Simulation summary

amorphous InGaZnO₄ slab with 3.4 H adatoms per nm² on its originally bare surface, removal of one surface atom as H2O(g), 1.16 nm² slab cell
functional: RPBE//r²SCAN+rVV10
remark: not checked against measurements; a rebuilt layer, which a real surface needn't reach; an upper bound; one patch of a glass that a learned potential made
E_removal (easiest site found, any ligands from the surface): 1.45 eV